Simulation summary

transition-state theory on ωB97M-V//PBE0-D3(BJ) gives the gas-phase reaction GaH2(NEtMe) → GaH2(NHMe) + C2H4 (remark: not checked against measurements) a log10 of the high-pressure rate constant in s⁻¹ (200 °C) of -20.3, a log10 of the high-pressure rate constant in s⁻¹ (300 °C) of -14.4 and a log10 of the high-pressure rate constant in s⁻¹ (400 °C) of -10.3.
HSE06 on r2SCAN geometries gives an In atom (neighbours O at 2.14, 2.14, 2.14, 2.22, 2.24 and 2.32 Å; nearest metal Zn at 3.17 Å; 4.65 Å from the defect) at an O vacancy (charge +1; the missing O was bonded to 1 In, 1 Ga and 1 Zn; nearest metals Ga at 1.7 Å, Zn at 2.0 Å, In at 2.1 Å, In at 3.2 Å and Zn at 3.5 Å) in amorphous oxide with a metal composition of In:Ga:Zn = 2:3:1 (remark: a learned potential made the glass; this form is never the stable one in HSE06) a net s spin on the atom (in its PAW sphere) of 0.002 electrons, a net p spin on the atom (in its PAW sphere) of 0.001 electrons and a net d spin on the atom (in its PAW sphere) of 0.000 electrons.